Computed values

the reaction SiI3CH3* → SiI2CH3* + I* on Si-terminated tetragonal WSi2(112) was studied in harmonic transition-state theory on RPBE//rev-vdW-DF2, where its base-10 logarithm of the per-site reverse rate constant in s⁻¹ at 300 °C and unit coverages equals -3.3 and its log₁₀ of the surface reaction probability per collision from the gas phase at 300 °C equals -10.0.
Within harmonic transition-state theory on RPBE//rev-vdW-DF2, the reaction BN(CH3)2* → N(CH3)2* + B* on Mo(111) (remark: a lower minimum than the products' lies just after the saddle) is found to have a base-10 logarithm of the per-site reverse rate constant in s⁻¹ at 300 °C and unit coverages of 6.3.
H loss from Si$_{2}$H$_{6}$* to give SiH$_{3}$SiH$_{2}$* and H* on the Si-terminated (112) facet of tetragonal-phase MoSi$_{2}$ already carrying 19.4 Mo adatoms per nm² (periodic surface cell of 1.24 square nanometres) was studied in harmonic transition-state theory on optB88-vdW//rev-vdW-DF2 (remark: the same calculation in rev-vdW-DF2 missed its lab check on clean surfaces' barriers; an adsorbed state may be short-lived; a pose with a barely broken bond is lower; the surface itself rearranges; the layer rearranges into a lower form than its reference; only an estimate, as no saddle converged), where its base-10 logarithm of the per-site reverse rate constant in s⁻¹ at 300 °C and unit coverages equals 6.4.
the reaction SiH2I2* → SiHI2* + H* on Si-terminated CoSi2(111) precovered with 4.0 (Cp) per nm² (periodic surface cell of 1.49 square nanometres) was studied in harmonic transition-state theory on RPBE//rev-vdW-DF2 (remark: the layer rearranges into a higher form than its reference, and a lower one may exist), where its base-10 logarithm of the per-site reverse rate constant in s⁻¹ at 300 °C and unit coverages equals 12.2.
SiH$_{2}$Cl$_{2}$(ads) → SiHCl$_{2}$(ads) + H(ads) on C54 TiSi$_{2}$(111) (Si termination, N(CH$_{3}$)$_{2}$ precoverage 3.7 nm⁻²) (periodic surface cell of 1.36 square nanometres) was studied in harmonic transition-state theory on r2SCAN+rVV10//rev-vdW-DF2 (remark: the same calculation in rev-vdW-DF2 missed its lab check on clean surfaces' barriers; the layer rearranges into a higher form than its reference, and a lower one may exist), where its base-10 logarithm of the per-site reverse rate constant in s⁻¹ at 300 °C and unit coverages equals 5.3 and its log10(reaction probability per collision from the gas) at 300 °C, site blocking by the layer ignored equals -4.6.
Within harmonic transition-state theory on RPBE//rev-vdW-DF2, the reaction Mo(NH2)Cp2* → MoCp2(NH)* + H* on Mo/N-terminated β-Mo2N(001) (remark: the program warned about an electronic state) is found to have a base-10 logarithm of the per-site reverse rate constant in s⁻¹ at 300 °C and unit coverages of 1.9.
Within harmonic transition-state theory on RPBE//rev-vdW-DF2, the reaction Cu(dmap)2* → Cu(CH3N(CH3)CH2CH(CH2)O)(dmap)* + H* on Al-terminated θ-CuAl2(001) (dmap: 1-dimethylamino-2-propoxide) (remark: a bond is so stretched that an adsorbate may be little more than its pieces) is found to have a base-10 logarithm of the per-site reverse rate constant in s⁻¹ at 300 °C and unit coverages of 4.6.
the reaction Co(acac)3* → Co(acac)2* + acac* on Al/Co-terminated CoAl(110) (acac: acetylacetonate) was studied in harmonic transition-state theory on RPBE//rev-vdW-DF2 (remark: DFT didn't follow the whole path), where its base-10 logarithm of the per-site reverse rate constant in s⁻¹ at 300 °C and unit coverages equals 7.3 and its log₁₀ of the surface reaction probability per collision from the gas phase at 300 °C equals -21.6.